Calculated properties

r2SCAN meta-GGA predicts that Ta5VC6 [C2/m] has a formation energy of -0.7 eV/atom.
r2SCAN meta-GGA gives a (001)-oriented surface of orthorhombic Sr2Ge (top layer Sr, then Ge) an empty surface states below conduction bottom of 0.41 eV and a tensile surface stress averaged over directions of 0.1 N/m.
r2SCAN meta-GGA gives a (51-1)-oriented surface of Ta10W [C2/m] (top layer Ta10W, then Ta10W) a tensile surface stress averaged over directions of 2.8 N/m.
r²SCAN with HSE06 band edges predicts that an O interstitial (O_i) in Lu2Ge2O7 [P-1] (remark: further charges may be stable) has a unpaired electrons (charge 0) of 0.00, a unpaired electrons (charge -1) of 1 and a unpaired electrons (charge -2) of 0.00.
r²SCAN with HSE06 band edges predicts that a Li-for-Zn substitution (Li_Zn) in ZnGa2O4 [Imma] (remark: further charges may be stable) has a transition level above valence band (0/-1) of 0.80 eV and a transition level below conduction band (0/-1) of 2.57 eV.
r²SCAN with HSE06 band edges predicts that a N-for-O substitution (N_O) in olivine-type Ca2GeO4 (site 4c at 0.41 0.25 0.26, in the growth that favours it most) has a formation energy with Fermi level in mid gap of 2.83 eV.
r2SCAN meta-GGA gives the (111) surface of La21Mn8C12Sb7 [Fm-3m] (ending in Mn over 3 C) a work function of 2.8 eV.
r²SCAN with HSE06 band edges gives a Sb-for-Ge substitution (Sb_Ge) in BeCdGe2P4 [I-4] (site 2b at 0 0 0.5, in the growth that favours it most) a formation energy with Fermi level in mid gap of 1.18 eV.
r²SCAN+U predicts that a neutral missing F atom (v_F) in CaTiF5 [C2/c] (site 8f at 0.23 0.02 0.62, F-rich) has a formation energy of 6.3 eV.
r2SCAN meta-GGA predicts that a (100)-oriented surface of Mg5Pt4Au [P4/mmm] (top layer Pt4Au, then 5 Mg) has a work function of 4.7 eV.
r²SCAN with HSE06 band edges gives interstitial Lu in Lu3AlO6 [Cmc21] a zero phonon line (hole capture at charge +1) of 3.89 eV, a relaxation energy (hole capture at charge +1) of 1.16 eV, a mean phonon energy (hole capture at charge +1) of 60 meV, a lower bound on the Huang Rhys factor (hole capture at charge +1) of 19.1, a classical barrier to nonradiative capture (hole capture at charge +1) of 1.61 eV and an emission peak if radiative (hole capture at charge +1) of 2.73 eV.
r2SCAN meta-GGA gives a neutral missing Sc atom (v_Sc) in Ba3Sc2Cr2As2O5 [I4/mmm] (Sc-rich) a formation energy of 8.1 eV.